Crystal  Symmetry  System  Method  Remark  Result
TiMo2SiC4  P3m1, trigonal  (11-20) slab, film 8.3 angstroms in thickness  EV93  -  ionization potential (IP) 3.70 eV
BaSi2  P6/mmm, hexagonal  Li atom occupying a Si lattice site (LiSi), 1 out of 24  r²SCAN  -  lattice parameter a 4.139 angstrom; lattice parameter c 5.138 angstrom; ⟨d_NN⟩ (dopant site, 3-fold coordination) 2.480 angstrom; volume change per atom 0.879 %
Y2BiO2  I4/mmm, tetragonal  Se atom occupying an O lattice site (SeO), 1 out of 10  HSE  -  DOS within ~0.4 eV of E_F 0.088 states/eV per atom
Pt5In  C2/m  (100) surface, 9.2 Å film  r2SCAN+SOC  doubtful: it includes the strain energy of another functional's geometry  surface energy γ 1.43 J/m2